{"compound": "molybdenum at the Σ27 (115)[1-10] symmetric tilt boundary in face-centered cubic copper", "system": "Cu substitutional site, 0.3 Å off the boundary plane, 1 solute/1.00 nm²", "method": "r²SCAN", "remark": "this method missed its lab check", "ΔE_seg (bulk Cu substitutional reference, negative = exothermic segregation) [eV]": -0.01}